Computed values

trigonal ordered W0.25Mo0.75N (space group P3m1) by AM05 -> density of states within about 0.2 eV of the Fermi level 0.670 states/eV per atom
orthorhombic LuO3 (space group Cmcm), +2% equibiaxial strain in (001) by r2SCAN -> density of states within about 0.2 eV of the Fermi level 1.061 states/eV per atom, energy relative to the unstrained cell 4.126 meV/atom, mean in-plane stress, positive in tension 3.042 GPa
BeZnSn2As4 (space group I-4) by PET-OMat-S+D3(BJ) (machine-learned potential) -> elastic constant C44 45.13 GPa, Poisson's ratio (Hill average) 0.271, longitudinal speed of sound in a polycrystal 4.457 km/s, transverse speed of sound in a polycrystal 2.498 km/s, elastic Debye temperature 289.1 K
monoclinic SnGeSi (space group C2/m) by SOGGA (remark: doubtful: it includes the strain energy of another functional's geometry) -> formation energy 0.1 eV/atom
monoclinic ZrScRh10 (space group C2/m), -0.75% uniaxial strain parallel to [100] by HISS -> volume 14 Å³/atom
cubic Fe7Mn (space group Im-3m) by r2SCAN -> net magnetic moment 2.8 μB/atom
trigonal CsLiGeF6 (space group P312) by PET-MAD-S 1.6 (machine-learned potential) -> volume 17 Å³/atom
tetragonal Fr4Na4Te3Se (space group I4mm), +1% uniaxial strain parallel to [110] by PBEsol -> volume 39 Å³/atom
wurtzite BeTe by r2SCAN -> lattice constant a 3.989 Å, lattice constant c 6.590 Å, density 4.996 g/cm³, mean distance to the nearest neighbour 2.449 Å, shortest distance from Be to its first shell of neighbours 2.449 Å, longest distance from Be to its first shell of neighbours 2.461 Å; vs measured: BeTe (F-43m): density 5.09 g/cm³
RhNiP (space group F-43m) by r2SCAN -> bulk modulus 221 GPa
monoclinic BaSnPbO3 (space group Cc) by AM05 -> formation energy -1.7 eV/atom
trigonal VWSe2Te2 (space group P3m1) by PBEsol+DMFT -> largest lasting moment of a d shell in the paramagnet 0.714 μB, largest instantaneous moment of a d shell 1.962 μB, mass enhancement of the quasiparticles 1.711
tetragonal Mg4CuGa (space group I422), -1.5% equibiaxial strain in (100) by PBEsol -> calculated band gap 0.0 eV
trigonal SrCaNI (space group P-3m1) by vdW-DF-cx -> mean electron effective mass 0.67 m_e
tetragonal Hf2Cu2Si2AsP (space group P4mm) by PBEsol -> lowest optical phonon at the zone centre (negative if imaginary) 86.40 cm⁻¹, resistivity from phonons at 300 K (in the basal plane) 12.36 μΩ cm, resistivity from phonons at 300 K (along c) 41.95 μΩ cm, electron-phonon coupling constant λ 0.171, electrons' mean free path at 300 K 19.21 nm
cubic MnCo3 (space group Pm-3m) by r2SCAN -> density 8.214 g/cm³, mean distance to the nearest neighbour 2.549 Å, lattice constant a 3.605 Å, mean distance from the Mn site to its 12 nearest neighbours 2.549 Å
Ca2GeSe3 (space group P-3m1) by PBEsol -> elastic constant C13 39.51 GPa, elastic constant C33 92.91 GPa, elastic constant C44 47.97 GPa, Poisson's ratio (Hill average) 0.236, longitudinal speed of sound in a polycrystal 4.830 km/s, transverse speed of sound in a polycrystal 2.839 km/s
Ni5SiP (space group P4/mmm) by BLYP -> calculated band gap 0.0 eV
hexagonal CaSc3 (space group P-6m2) by AM05 -> volume 27 Å³/atom
cubic ScIrAg6 (space group Fm-3m), lattice parameters set to ScIrRh6 values by r2SCAN (remark: doubtful) -> density of states within about 0.2 eV of the Fermi level 0.457 states/eV per atom
cubic CeO2, under +3% shear between [001] and [110] by r2SCAN -> energy relative to the unstrained cell 2.082 meV/atom, shear stress 1.658 GPa
tetragonal TiRh4Al3 (space group P4/mmm) by HSE06 -> volume 13 Å³/atom
orthorhombic K3Na6As2P (space group Immm) by HSE03 (remark: without LO-TO splitting) -> highest zone-center phonon frequency 206 cm-1
V3TaRu2 (space group P4/mmm) by PBEsol (remark: without LO-TO splitting) -> highest zone-center phonon frequency 289 cm-1